La4IrSe3 (Cmmm) by optB86b-vdW -> density 7.34 g/cm³, energy above competing phases 19 meV/atom, states at Fermi level 0.87 per eV per atom
Nb1 O8 Ti3 (P2/m) by r2SCAN -> density 4.69 g/cm³, energy above competing phases 15 meV/atom, cohesive energy 6.78 eV/atom, states at Fermi level 0.39 per eV per atom
Ag1 As2 Ga3 Te2 (P-4m2) by r²SCAN+rVV10 -> density 5.73 g/cm³, energy above competing phases 34 meV/atom, cohesive energy 3.26 eV/atom
Au4 Rb3 (Cmcm) by PBEsol -> density 8.18 g/cm³, energy above competing phases 18 meV/atom, states at Fermi level 0.25 per eV per atom
BaC6 (P63/mmc) by r2SCAN -> density 4.07 g/cm³, energy above competing phases -27 meV/atom, cohesive energy 6.96 eV/atom, states at Fermi level 0.21 per eV per atom
LaOS (Cmce) by r²SCAN+rVV10 -> density 5.35 g/cm³, energy above competing phases -1 meV/atom, cohesive energy 6.33 eV/atom
Ag1 Co1 Ti4 (P4/mmm) by r2SCAN -> density 6.29 g/cm³, energy above competing phases 1 meV/atom, cohesive energy 4.55 eV/atom, states at Fermi level 0.58 per eV per atom
Al1 Be1 Na3 O8 Si2 (P2_12_12) by r2SCAN -> density 2.69 g/cm³, energy above competing phases -11 meV/atom, cohesive energy 5.67 eV/atom; vs observed: density 2.4 g/cm³ (orthorhombic, single crystal, measured density)
hexagonal Sb2Te (P-3m1) by r²SCAN+rVV10 -> density 6.46 g/cm³, energy above competing phases 6 meV/atom, cohesive energy 2.77 eV/atom, states at Fermi level 0.05 per eV per atom
B1 C4 Cu1 N4 (P-43m) by r²SCAN+rVV10 -> density 1.91 g/cm³, energy above competing phases 516 meV/atom, cohesive energy 5.82 eV/atom; vs observed: density 1.849 g/cm³ (from X-ray cell)
ZrSnTe4 (Cmc21) by r²SCAN+rVV10 -> density 6.23 g/cm³, energy above competing phases 5 meV/atom, cohesive energy 3.89 eV/atom
Ag1 P3 S6 (P2/c) by r2SCAN -> density 2.81 g/cm³, energy above competing phases 51 meV/atom, cohesive energy 3.26 eV/atom
Ca11Au4In9 (Cmmm) by r2SCAN -> density 5.96 g/cm³, energy above competing phases 0 meV/atom, cohesive energy 3.10 eV/atom, states at Fermi level 0.45 per eV per atom
Co4 Nb4 Si7 (I4/mmm) by r2SCAN -> density 6.92 g/cm³, energy above competing phases -38 meV/atom, cohesive energy 5.79 eV/atom, states at Fermi level 0.50 per eV per atom
C4 Hf5 Ta1 (C2/m) by r2SCAN -> density 12.90 g/cm³, energy above competing phases 102 meV/atom, cohesive energy 7.84 eV/atom, states at Fermi level 0.50 per eV per atom
GeTe2 (P-3m1) by r²SCAN+D4 -> density 6.67 g/cm³, energy above competing phases 107 meV/atom, states at Fermi level 0.51 per eV per atom
Mg2 Sn1 Zr1 (P4/nmm) by r²SCAN+rVV10 -> density 4.90 g/cm³, energy above competing phases 134 meV/atom, cohesive energy 3.49 eV/atom, states at Fermi level 0.56 per eV per atom
Ru1 Sn2 (I4/mcm) by PBEsol -> density 9.75 g/cm³, energy above competing phases 49 meV/atom, states at Fermi level 0.61 per eV per atom
Al5 O8 Zn1 (F-43m) by r2SCAN -> density 4.07 g/cm³, energy above competing phases 249 meV/atom, cohesive energy 5.85 eV/atom, states at Fermi level 0.09 per eV per atom
Ca2 Hf1 O4 (P4_2/ncm) by r2SCAN -> density 5.51 g/cm³, energy above competing phases 69 meV/atom, cohesive energy 6.59 eV/atom
NaZn2InTe4 (I-4) by r²SCAN+rVV10 -> density 5.01 g/cm³, energy above competing phases 57 meV/atom, cohesive energy 2.72 eV/atom
Fe1 P4 Si4 (P1) by r²SCAN+rVV10 -> density 3.41 g/cm³, energy above competing phases -38 meV/atom, cohesive energy 4.55 eV/atom
Ti3 W13 (R-3m) by r2SCAN -> density 16.65 g/cm³, energy above competing phases 6 meV/atom, cohesive energy 7.43 eV/atom, states at Fermi level 0.47 per eV per atom
ε-VO(PO4) (Cc) by r2SCAN -> density 3.29 g/cm³, energy above competing phases -72 meV/atom, cohesive energy 5.59 eV/atom
CdSiP2 chalcopyrite by r²SCAN+rVV10 -> density 4.00 g/cm³, energy above competing phases -121 meV/atom, cohesive energy 3.60 eV/atom; vs observed: density 4 g/cm³ (chalcopyrite)
Zn4B6O12Se (I-43m) by r2SCAN -> density 4.38 g/cm³, energy above competing phases -17 meV/atom, cohesive energy 5.66 eV/atom
TlMn2S4 (P2/m) by r²SCAN+U -> density 4.53 g/cm³, energy above competing phases 112 meV/atom, states at Fermi level 0.41 per eV per atom
Fe3 O3 Se2 Sr2 (Pbam) by r2SCAN -> density 5.75 g/cm³, energy above competing phases 100 meV/atom, cohesive energy 4.82 eV/atom
S2 Sc1 Y1 (R-3m) by r2SCAN -> density 4.24 g/cm³, energy above competing phases 20 meV/atom, states at Fermi level 0.49 per eV per atom
Ba1 Pd2 Sb2 (P4/nmm) by r2SCAN -> density 8.03 g/cm³, energy above competing phases -32 meV/atom, cohesive energy 3.93 eV/atom, states at Fermi level 0.51 per eV per atom
L12 Fe3Ga (Pm-3m) by r2SCAN -> density 8.16 g/cm³, energy above competing phases -26 meV/atom, cohesive energy 4.33 eV/atom, states at Fermi level 0.39 per eV per atom
Hf1 K1 Te2 (P-3m1), spin polarisation off by r²SCAN+rVV10 -> density 6.42 g/cm³, cohesive energy 4.20 eV/atom, states at Fermi level 0.512 per eV per atom